DFT results

Experiment gives Zr3N4 (I-43d) a bulk modulus of 219 GPa (cubic (c-Zr3N4)). r²SCAN gives Th3P4-type trizirconium tetranitride a bulk modulus B of 194 GPa.